DFT results

We ran PBE0 on a neutral cadmium vacancy defect (Vac_{Cd}) (site 4 of 4) in ordered CdS0.875Se0.125 (space group Cmmm) (32-atom simulation cell) and found that its calculated maximum bandgap in the neighbourhood of the Fermi energy is 0.552 eV, its calculated highest occupied to lowest unoccupied eigenvalue gap is 0.000 eV, its net magnetic moment of the simulation cell (spin only) is 1.999 μB and its highest spin magnetic moment among all atomic sites is 0.185 μB.
We ran HSE06 on a neutral O vacancy (3-fold site) in HfZr2TiO8 (space group I-4) (24-atom cell) and found that its calculated maximum bandgap in the neighbourhood of the Fermi energy is 3.027 eV and its calculated highest occupied to lowest unoccupied eigenvalue gap is 1.403 eV.
We ran SCAN on a neutral strontium vacancy defect (Vac_{Sr}) in SrTiO3 (space group Amm2) (40-atom simulation cell) and found that its calculated maximum bandgap in the neighbourhood of the Fermi energy is 2.374 eV and its calculated highest occupied to lowest unoccupied eigenvalue gap is 0.000 eV. Experiment gives undoped SrTiO3 (perovskite) a band gap of 3.2 eV (approximate value).
We ran HSE06 on SnS2 (space group I4_1/amd) and found that its calculated maximum bandgap in the neighbourhood of the Fermi energy is 2.013 eV and its calculated highest occupied to lowest unoccupied eigenvalue gap is 2.013 eV. Experiment gives SnS2 (P-3m1) a band gap of 2.1 eV (n-type).
We ran r2SCANh on ordered Sn0.5Ge0.5Se0.5Te0.5 (space group Pm) and found that its calculated maximum bandgap in the neighbourhood of the Fermi energy is 0.972 eV and its calculated highest occupied to lowest unoccupied eigenvalue gap is 0.972 eV.
We ran BLYP on aluminum substituting for germanium (Al_{Ge}) in ordered Ge0.25Si0.75 (space group C2/m) (site fraction 1/8) and found that its calculated maximum bandgap in the neighbourhood of the Fermi energy is 0.650 eV and its calculated highest occupied to lowest unoccupied eigenvalue gap is 0.000 eV.
We ran HSE06@PBE on tellurium substituting for selenium (Te_{Se}) (next to 1 Hg and 3 Mg) in ordered Mg0.5Hg0.5Se (space group R3m) (site fraction 1/14) and found that its calculated maximum bandgap in the neighbourhood of the Fermi energy is 1.164 eV and its calculated highest occupied to lowest unoccupied eigenvalue gap is 1.164 eV.
We ran MS2 on gallium substituting for silicon (Ga_{Si}) (next to 4 Ge) in ordered Ge0.4Si0.6 (space group C2/m) (site fraction 1/18) (remark: doubtful: the k-points may have missed a band edge, or a crossing of bands) and found that its calculated maximum bandgap in the neighbourhood of the Fermi energy is 0.737 eV.